Computed values

Q: What does HSE06 give for V_Sc⁰ in tetragonal AuNi2Sc (P4/mmm) (32-atom cell, from the pure elements) (remark: doubtful: it includes the strain energy of another functional's geometry)?
A: The E_f is 3.52 eV.